First-principles data

compound & symmetry & system & theory & result & experiment \\
\hline
Ar & Pm-3n, #223 & at p = 3 GPa & HSE06+D3 & unit-cell edge length a 6.180 Å; mass per unit volume 2.249 g/cc; mean nearest-neighbor separation 3.181 Å; minimum distance from Ar to its nearest neighbors 3.090 Å; longest Ar–neighbour distance in the first coordination sphere 3.784 Å; relative change in volume ΔV/V0 -34.83 % & Ar (fcc, Fm-3m) at ambient pressure: density = 1.77 g/cm³ \\
CsK2P & Fm-3m, #225 & at the lattice parameters of RbK2P & PBEsol & total (electronic + ionic) dielectric constant 21.0 & - \\